DFT results

| Crystal | Space group | Functional | Result |
|---|---|---|---|
| tetragonal Cu2GaInS4 | I-42m | the study of doping limits (r2SCAN+rVV10, against HSE06's band edges) | EC − EF at the n-type doping limit 0.07 eV; p-type pinning level E_pin − E_VBM -0.27 eV |
| zinc blende GaN | F-43m | the study of doping limits (r2SCAN, against HSE06's band edges) | EC − EF at the n-type doping limit -1.51 eV; p-type pinning level E_pin − E_VBM 0.10 eV |
| orthorhombic Ge2Mg6Si | Immm | the study of doping limits (r2SCAN, against HSE06's band edges) | EC − EF at the n-type doping limit -0.62 eV; p-type pinning level E_pin − E_VBM -0.41 eV |
| HfSn9O20 | C2/m | the study of doping limits (r2SCAN, against HSE06's band edges) | EC − EF at the n-type doping limit -1.93 eV; p-type pinning level E_pin − E_VBM 0.60 eV; lower of the n-type and p-type doping limits -1.93 eV |
| tetragonal As4CdGa2Sn | I-42m | the study of doping limits (r2SCAN, against HSE06's band edges) | EC − EF at the n-type doping limit -0.32 eV; p-type pinning level E_pin − E_VBM 0.15 eV |
| orthorhombic AsNdTe | Pnma | the study of doping limits (r2SCAN+rVV10, against HSE06's band edges) | EC − EF at the n-type doping limit -0.65 eV; p-type pinning level E_pin − E_VBM -0.60 eV; lower of the n-type and p-type doping limits -0.65 eV |
| tetragonal Be2CuGaTe4 | I-42m | the study of doping limits (r2SCAN+rVV10, against HSE06's band edges) | EC − EF at the n-type doping limit 0.73 eV; p-type pinning level E_pin − E_VBM -0.02 eV; higher of the two doping limits, each measured into the gap from its band edge 0.73 eV |
| orthorhombic CaO4Y2 | Cmcm | the study of doping limits (r2SCAN, against HSE06's band edges) | EC − EF at the n-type doping limit -0.19 eV; p-type pinning level E_pin − E_VBM 1.87 eV |
| La6MoO12 | R-3 | the study of doping limits (r2SCAN, against HSE06's band edges) | EC − EF at the n-type doping limit 0.69 eV; p-type pinning level E_pin − E_VBM 1.35 eV |
| hexagonal CaIn2P2 | P63/mmc | the study of doping limits (r2SCAN+rVV10, against HSE06's band edges) | EC − EF at the n-type doping limit 0.00 eV; p-type pinning level E_pin − E_VBM -1.18 eV |
| triclinic AgGaSe5Zn3 | P1 | the study of doping limits (r2SCAN, against HSE06's band edges) | EC − EF at the n-type doping limit 0.541 eV; p-type pinning level E_pin − E_VBM 0.47 eV |
| ZnAlPSe | R3m | the study of doping limits (r2SCAN, against HSE06's band edges) | EC − EF at the n-type doping limit 0.574 eV; p-type pinning level E_pin − E_VBM 0.65 eV |
| orthorhombic O9Ti3Y2 | Pnma | the study of doping limits (r2SCAN, against HSE06's band edges) | EC − EF at the n-type doping limit 0.06 eV; p-type pinning level E_pin − E_VBM 2.49 eV |
| chalcopyrite CuGaSe2 | I-42d | the study of doping limits (r2SCAN, against HSE06's band edges) | EC − EF at the n-type doping limit 0.434 eV; p-type pinning level E_pin − E_VBM -0.33 eV |
| hexagonal O2SY2 | - | the study of doping limits (r2SCAN, against HSE06's band edges) | EC − EF at the n-type doping limit -0.65 eV; p-type pinning level E_pin − E_VBM 0.28 eV |
| monoclinic As3Cd2PSn2 | C2 | the study of doping limits (r2SCAN+rVV10, against HSE06's band edges) | EC − EF at the n-type doping limit -0.65 eV; p-type pinning level E_pin − E_VBM -0.03 eV; lower of the n-type and p-type doping limits -0.65 eV |
| orthorhombic AlCuSTe | I212121 | the study of doping limits (r2SCAN+rVV10, against HSE06's band edges) | EC − EF at the n-type doping limit 0.88 eV |
| weberite-type La3O7Ta | - | the study of doping limits (r2SCAN, against HSE06's band edges) | EC − EF at the n-type doping limit 0.36 eV; p-type pinning level E_pin − E_VBM 1.37 eV |
| BeTe | F-43m | the study of doping limits (r2SCAN, against HSE06's band edges) | EC − EF at the n-type doping limit 0.624 eV; p-type pinning level E_pin − E_VBM -0.97 eV |
| trigonal GeLiSbTe3 | P3m1 | the study of doping limits (r2SCAN+rVV10, against HSE06's band edges) | EC − EF at the n-type doping limit 1.01 eV; p-type pinning level E_pin − E_VBM 0.32 eV |
| triclinic Ag6Mo10O33 | P-1 | the study of doping limits (r2SCAN, against HSE06's band edges) | EC − EF at the n-type doping limit 0.833 eV; p-type pinning level E_pin − E_VBM 1.45 eV |
| orthorhombic CdCu2S2SiTe2 | Fmm2 | the study of doping limits (r2SCAN+rVV10, against HSE06's band edges) | EC − EF at the n-type doping limit 0.66 eV; p-type pinning level E_pin − E_VBM -0.22 eV; lower of the n-type and p-type doping limits -0.22 eV |
| orthorhombic Ba4Sb4Se11 | Pnnm | the study of doping limits (r2SCAN+rVV10, against HSE06's band edges) | EC − EF at the n-type doping limit 0.472 eV |
| SnSiSe2 | Pmc21 | the study of doping limits (r2SCAN, against HSE06's band edges) | EC − EF at the n-type doping limit 0.70 eV; p-type pinning level E_pin − E_VBM -0.15 eV |